Formula	Case	Theory	Migration barrier (along [0 0 1]) [eV]	Upper bound on the migration barrier (within the (0 1 0) plane) [eV]	Upper bound on the migration barrier (in all three dimensions) [eV]
polar orthorhombic HfO2	interstitial Mg diffusion, q = +2	DFT-r2SCAN	2.31	2.90	3.49